First-principles data

* CaYSi2Te6 [P21], (100) facet: r²SCAN+rVV10 (remark: perhaps lowered by a distortion) surface formation energy 0.42 J/m2